First-principles data

Q: What does r²SCAN give for In$_4$Y$_3$Eu (I4/mmm, #139)?
A: The rigidity modulus is 24 GPa and the modulus of elasticity is 64 GPa.

Task: estimate the PBE result for InPd$_6$Y (P4/mmm, #123).
Answer: rigidity modulus 45.6 GPa and modulus of elasticity 123 GPa

Q: What does r²SCAN give for TlHf$_3$ (R3m, #160)?
A: The rigidity modulus is 37 GPa and the modulus of elasticity is 99 GPa.

Task: estimate the PBE result for Al$_2$MoTi$_3$ (P$\bar{3}$m1, #164).
Answer: rigidity modulus 54 GPa and modulus of elasticity 142 GPa

Task: estimate the r²SCAN result for Pd$_2$NiTi (P4/mmm, #123).
Answer: rigidity modulus 96 GPa and modulus of elasticity 250 GPa

Task: estimate the r²SCAN result for Mg2Ti2NbN5 (I41/a).
Answer: rigidity modulus 177 GPa and modulus of elasticity 427 GPa

Q: What does r²SCAN give for KZn4Sb3 (P4/mmm)?
A: The rigidity modulus is 9 GPa and the modulus of elasticity is 24 GPa.

Task: estimate the r²SCAN result for CdCuO$_2$ (C2, #5).
Answer: rigidity modulus 25 GPa and modulus of elasticity 67 GPa

Q: What does r²SCAN give for Heusler ScCu2Ga (Fm-3m)?
A: The rigidity modulus is 46 GPa and the modulus of elasticity is 122 GPa.

Task: estimate the r²SCAN result for pyrite-type osmium diselenide.
Answer: rigidity modulus 118 GPa and modulus of elasticity 289 GPa

Task: estimate the r²SCAN result for cubic lanthanum aluminum oxide.
Answer: rigidity modulus 144 GPa and modulus of elasticity 352 GPa

Q: What does r²SCAN give for gadolinium disilicide (I4$_1$/amd, #141)?
A: The rigidity modulus is 27 GPa and the modulus of elasticity is 74 GPa.

Q: What does r²SCAN give for GaAu (Pnma, #62)?
A: The rigidity modulus is 27 GPa and the modulus of elasticity is 74 GPa.

Q: What does r²SCAN give for TaHf$_2$B$_4$N (P6$_3$/mmc, #194)?
A: The rigidity modulus is 224 GPa and the modulus of elasticity is 532 GPa.

Q: What does r2SCAN+rVV10 give for Ti2CO2 (P-3m1)?
A: The rigidity modulus is 69 GPa and the modulus of elasticity is 170 GPa.

Task: estimate the r²SCAN result for rutile GeO2 (P42/mnm).
Answer: rigidity modulus 149 GPa and modulus of elasticity 373 GPa
Experiment gives GeO2 (P42/mnm) a shear modulus of 150.9 GPa (rutile, 293 K, Hill average of single-crystal elastic constants, ultrasonic pulse) and a Young's modulus of 378 GPa (tetragonal).

Task: estimate the PBE result for RuSbS (P21/c).
Answer: rigidity modulus 88 GPa and modulus of elasticity 216 GPa

Q: What does r2SCAN+rVV10 give for AgTl$_2$SbSe$_4$ (I$\bar{4}$2m, #121)?
A: The rigidity modulus is 11.9 GPa and the modulus of elasticity is 31.4 GPa.

Q: What does r²SCAN give for Th$_2$Sb (I4/mcm, #140)?
A: The rigidity modulus is 38 GPa and the modulus of elasticity is 99 GPa.

Q: What does r²SCAN give for V$_3$B$_4$ (Immm, #71)?
A: The rigidity modulus is 249 GPa and the modulus of elasticity is 582 GPa.

Task: estimate the r²SCAN result for Rh$_3$Y$_2$Ge (R$\bar{3}$m, #166).
Answer: rigidity modulus 55 GPa and modulus of elasticity 146 GPa

Task: estimate the PBE result for Au$_3$Tm (Cmcm, #63).
Answer: rigidity modulus 26.4 GPa and modulus of elasticity 73 GPa

Task: estimate the r²SCAN result for LuAgS2 (I41md).
Answer: rigidity modulus 28 GPa and modulus of elasticity 74 GPa

Q: What does r²SCAN give for AlCuTi (P6$_3$/mmc, #194)?
A: The rigidity modulus is 80 GPa and the modulus of elasticity is 199 GPa.

Q: What does PBE give for B2 AlPt?
A: The rigidity modulus is 32.7 GPa and the modulus of elasticity is 93 GPa.

Q: What does r²SCAN give for Co$_2$Mn$_2$C (P4/mmm, #123)?
A: The rigidity modulus is 99 GPa and the modulus of elasticity is 243 GPa.

Task: estimate the r²SCAN result for Cr$_2$Gd$_2$C$_3$ (C2/m, #12).
Answer: rigidity modulus 68 GPa and modulus of elasticity 177 GPa

Task: estimate the r²SCAN result for Zr$_2$Sc$_2$O$_7$ (Cm, #8).
Answer: rigidity modulus 79.5 GPa and modulus of elasticity 210 GPa

Q: What does r2SCAN+rVV10 give for Zn$_4$KAs$_3$ (P4/mmm, #123)?
A: The rigidity modulus is 20 GPa and the modulus of elasticity is 51 GPa.

Task: estimate the PBE result for OsPrSi$_3$ (I4mm, #107).
Answer: rigidity modulus 64.7 GPa and modulus of elasticity 165 GPa

Task: estimate the r²SCAN result for InTh$_2$ (I4/mcm, #140).
Answer: rigidity modulus 28 GPa and modulus of elasticity 74 GPa

Task: estimate the PBE result for NbNaB$_4$ (P6/mmm, #191).
Answer: rigidity modulus 113 GPa and modulus of elasticity 267 GPa